* the reactant complex of the gas-phase protolysis AlH(CH3)2 + (CH3)2NNH2 → Al(CH3N(CH3)NH)(CH3)2 + H2, singlet: ωB97X-D3(BJ) entropy relative to the separated reactants at 298 K and 1 bar -187.9 J/(mol K), Hirshfeld charge of the first reactant fragment -0.31 e
* amorphous InGaZnO4 (cooled at 270 K/ps), O atom (neighbours Ga at 1.90 Å (which has 5 O), Ga at 2.04 Å (5 O), In at 2.12 Å (6 O), In at 2.30 Å (6 O)), defect-free, quenched sample 7, 1 eV broadening, energy scale calibrated to ZnO's measured peak: r²SCAN with half a core hole (remark: not checked against measurements; a learned potential made the glass) O K-edge absorption cross section at the 1st of 3 peaks 1.09 Mb, O K-edge XANES peak height (absolute cross section, 2nd of 3 peaks) 0.75 Mb, peak absorption cross section σ_peak at the oxygen K edge (3rd peak out of 3) 0.89 Mb